| crystal | symmetry | system | theory | formation energy [eV] |
|---|---|---|---|---|
| Y6Rh5Pd | Cmmm | neutral Pd-on-Rh antisite (site 2 of 3), 36-atom cell, from the pure elements | r²SCAN | -0.05 |